Computed values

Formula, Symmetry, System, Functional, Remark, Result
cubic Y2O3, "Ia-3, no. 206", oxygen-site boron, DD-RSH-CAM, the host's gap may be too wide, (0/-) charge transition level above the VBM 5.54 eV; (0/-) charge transition level below the CBM 1.54 eV
ordered Hf0.5Zr0.5O2, "P-1, no. 2", "hafnium-site lanthanum, ordered alloy, chemical potentials referenced to the elemental phases", HSE06 hybrid DFT, a hybrid suits this metal reservoir poorly; not checked against measurements, formation energy with the Fermi level at midgap 2.32 eV; defect charge state q (EF at midgap) -1 e; formation energy at the VBM for charge state +1 3.20 eV; formation energy at the VBM for charge state -1 5.04 eV
(0001) surface of β-Si3N4 bearing 6.0 NH2 and 6.0 NH per square nanometer, -, "band of the Si-N stretch of NH2 bonded to Si (mixed with the motion of the slab's own bonds; one mode per cell) at the reacting site before the step N-H* + SiMe3Cl → N-SiMe2Cl* + CH4, 1.5 nm² surface cell", DFT (PBEsol), such values missed their lab check in r2SCAN+rVV10, harmonic frequency 824 cm⁻¹
Sn7La3, "Cmmm, no. 65", "relaxed using the r2SCAN functional, a the shortest axis and b the longest", r²SCAN+SOC + Boltzmann transport with a constant mean free path, the same calculation in r2SCAN missed its lab check, "ordinary Hall coefficient R0 at 295 K in a weak field parallel to a (negative for electron-like carriers) 2.79 ×10⁻¹⁰ m³/C; 295 K ordinary Hall coeff. (low field, B along b, − for electrons, + for holes) -6.45 ×10⁻¹⁰ m³/C; ordinary weak-field Hall coefficient at 295 K with the field along the c axis (negative for electron-like carriers) 11.4 ×10⁻¹⁰ m³/C; direction-averaged initial slope dρ_H/dB of the ordinary Hall resistivity at 295 K (negative if electron-like) 2.59 ×10⁻¹⁰ m³/C"
gas-phase reaction Al(NMe2)3 → AlH(NMe2)2 + MeN=CH2, -, -, PBE0-D3(BJ), not checked against measurements; the saddle lies below the separated products, "ΔH‡ (298 K), one step 174.6 kJ/mol; single-step entropy of the transition state relative to the reactants at 298 K and 1 bar 14 J/(mol K)"
rutile SnO2, P42/mnm, "P on Sn's site, charge +1, no free-carrier scattering, 1e20 defects/cm³, averaged over directions", HSE06 (partly with r²SCAN force constants) + T-matrix and Boltzmann transport, the same calculation in r2SCAN missed its lab check on dopants that give free carriers; the defect's scattering is probably a little low, "κL (300 K, boundary MFP 20 nm) 10.1 W m⁻¹ K⁻¹; κL (300 K, boundary MFP 100 nm) 17.9 W m⁻¹ K⁻¹; κL (300 K, boundary MFP 1000 nm) 28.1 W m⁻¹ K⁻¹"
gas-phase dissociative electron attachment e⁻ + Co(NMe2) → Co + NMe2⁻, -, -, B2GP-PLYP-D3(BJ)//ωB97X-D3(BJ), not checked against measurements; a ground state's spin is unsure, thermodynamic threshold energy at 0 K 1.37 eV
GaInZnO4, "R3m, no. 160", "gallium-site niobium, ordered host, defect in charge state +2", r2SCAN meta-GGA, -, distance of the niobium atom from its nominal lattice position 0.00 Å
HfO2, "Pca2_1, no. 29", "vacant oxygen site, energetically preferred configuration in each charge state", HSE06 hybrid DFT, not checked against measurements, "relaxation volume (charge state +2, electron reservoir at the VBM) 0.9 Å^3; trace of the relaxation volume tensor for q = +2, EF at the CBM 3.7 Å^3; slope of defect formation energy vs. (001) biaxial tensile strain, charge state +2, Fermi level at VBM -70 meV/%; formation energy strain slope, uniaxial tension ∥ [100], q = +2, EF − E_VBM = 0 -23 meV/%"
amorphous In2O3, -, "In atom (bonded to 5 O; 3.71 Å from the defect) at an O vacancy (charge +2; the missing O was bonded to 3 In; nearest metals In at 2.5 Å, In at 2.7 Å, In at 2.8 Å, In at 2.9 Å and In at 3.6 Å)", LAK on r²SCAN geometries, "such values missed their lab check, which had only other elements; a learned potential made the glass", C_Q(¹¹⁵In) 226 MHz
reaction Ru(CH2CHCHCH2)(PhEt)(g) + 32 O3(g) → Ru(s) + 12 CO2(g) + 32 O2(g) + 8 H2O(g), -, PhEt: ethylbenzene, RPBE//rev-vdW-DF2, "this method missed its lab check, putting depositions too far uphill", "reaction energy without zero-point or thermal corrections -113.30 eV; free energy of reaction, ΔGr, at 200 °C and a partial pressure of 1 bar for each gas -125.91 eV; free energy of reaction, ΔGr, at 300 °C and a partial pressure of 1 bar for each gas -128.65 eV; free energy of reaction, ΔGr, at 400 °C and a partial pressure of 1 bar for each gas -131.33 eV"
SnCuLu, "P6_3mc, no. 186", at the r2SCAN equilibrium geometry, r²SCAN+SOC + Boltzmann transport with a constant mean free path, not checked against measurements, "Δρ⊥/ρ0 (orbital, averaged over three axes, Bλ = 100 T·nm) 0.96 %; Δρ⊥/ρ0 (orbital, averaged over three axes, Bλ = 1000 T·nm) 64 %; orbital LMR at B × MFP = 100 T nm (mean of three axes) 0.15 %; orbital LMR at B × MFP = 1000 T nm (mean of three axes) 5.0 %"
"Si(111), with one H on each top Si atom", -, "etch step (*Si)Ge(OH)3 + HCl(g) → *SiH + GeCl(OH)3(g) (HCl breaking the last Ge-Si back bond), 1.15 nm² cell", RPBE//r²SCAN+rVV10, not checked against measurements, adsorption energy ΔE_ads of the unreacted species (more negative = more strongly bound) -0.14 eV; reaction energy ΔEr (free reactants → free products) -0.44 eV; reaction energy from separated reactants to adsorbed products -0.31 eV; E_des of the gaseous product -0.13 eV
CH2CO/Rh(211) adsorption system, -, -, r²SCAN+rVV10//rev-vdW-DF2, the same calculation in rev-vdW-DF2 missed its lab check; the slab's lower magnetic state isn't used, "ΔE_ads (negative for stable adsorption) -2.48 eV; formation energy referenced to gas-phase CH4, H2O and H2 1.81 eV"
amorphous SiO2 surface bearing 4.1 OH groups per nm², -, "reaction [C4H9O3P]H* + HfCp2Me2 → [C4H9O3P]Hf(C5H5)2Me* + CH4 (HfCp2Me2 = bis(cyclopentadienyl)dimethylhafnium) at a full inhibitor layer of butylphosphonic acid (bound by BuPO3H2 + OH* → PC4H10O3* + H2O; 3.4 per nm²), less one molecule per cell,, surface cell area 1.45 nm²", r²SCAN+rVV10, one patch of a glass that a learned potential made; the slab has a lower form, partial charge of the reacting O atom at the transition state from Bader analysis -1.48 e; partial charge of the reacting H atom at the transition state from Bader analysis 0.65 e; partial charge of the reacting Hf atom at the transition state from Bader analysis 2.19 e; partial charge of the reacting C atom at the transition state from Bader analysis -0.51 e
Cu2BaAs2, "I4/mmm, no. 139", at the r2SCAN equilibrium geometry, r2SCAN meta-GGA, -, "ρλ along the a axis at constant λ 12.9 ×10⁻¹⁶ Ω m²; product of bulk resistivity and electron mean free path for current along c, with constant mean free path 23.8 ×10⁻¹⁶ Ω m²; product of bulk resistivity and electron mean free path ρ0λ (constant λ, conductivity averaged over directions) 15.2 ×10⁻¹⁶ Ω m²"
gas-phase dissociative electron attachment e⁻ + SiMe2(SMe) → SiMe2 + SMe⁻, -, -, r²SCAN-D4//ωB97X-D3(BJ), not checked against measurements, thermodynamic threshold energy at 0 K 1.23 eV
clean (110) surface of RuAl, -, "surface Ru atom (bonded to 6 Al and 4 Ru, and to C of the adsorbate; 0.1 Å above the adsorbate-free surface's top heavy atom; one of 2 alike) beside intact adsorbed RuCp2, areal coverage of 1.00 per square nanometer", r²SCAN ΔSCF on r²SCAN+rVV10 geometries, "its lab check passed, but had no case like this; its calibration, in a metal, may not carry over; at best metastable, as a reacted form is lower", "binding energy of the Ru 3d5/2 photoemission line (zero at the Fermi level, calibrated using one measured line) 278.64 eV"
ZnO, -, "nitrogen-vacancy pair (N_O–Vac_O), charge +2, spin 1/2, about Cs symmetry, nucleus: Zn with 1 N at 1.88 Å and 2 O at 1.89 Å, 1.88 Å from the atom with the most spin", r²SCAN on HSE06 geometries, -, ⁶⁷Zn quadrupolar coupling constant CQ 65.3 MHz; net spin within the atom's Voronoi cell 0.018 electrons
gas-phase reaction CH2CCHC(CH2)OH → CH2CCCCH2 + H2O, -, -, r²SCAN-D4//PBE0-D3(BJ), not checked against measurements, enthalpy of reaction at 298 K 128.1 kJ/mol
single gas-phase pair of neutral Kr and Cd atoms, -, "lowest state found, classical two-body scattering using the repulsive portion of V(R), COM collision energy", scalar-relativistic r²SCAN, not checked against measurements, momentum-transfer cross section at 100 eV 4.93 Å²; momentum-transfer cross section at 300 eV 3.10 Å²; momentum-transfer cross section at 1000 eV 1.74 Å²; momentum-transfer cross section at 3000 eV 0.907 Å²
Ga, "Cmce, no. 64", "relaxed using the r2SCAN functional, a the shortest axis and b the longest", DFT (PBEsol), -, ballistic conductance per unit area across the (111) plane 0.501 ×10¹⁵ S/m²
bare Mo(110), -, "inhibitor layer of hexanethiol (bound by HexSH → C6H13* + S* + ½ H2), 1.54 nm² cell", optB88-vdW//r²SCAN+rVV10, r2SCAN+rVV10 missed its lab check on layers' densities and losses; the first product reacted further; this form may be reached only by further steps, reaction energy per additional molecule on increasing the coverage from 0 to 0.7 nm⁻² -4.43 eV; reaction energy per additional molecule on increasing the coverage from 0.7 to 1.3 nm⁻² -4.53 eV; reaction energy per additional molecule on increasing the coverage from 1.3 to 2 nm⁻² -3.99 eV; reaction energy per additional molecule on increasing the coverage from 2 to 2.6 nm⁻² -3.81 eV; reaction energy per additional molecule on increasing the coverage from 2.6 to 3.3 nm⁻² -2.92 eV
gaseous Ag(NH3)⁺, -, "singlet, cation of: amminesilver", ωB97X-D3(BJ), -, Hirshfeld charge on Ag 0.69 e; sum of Hirshfeld atomic charges over the NH3 ligand 0.31 e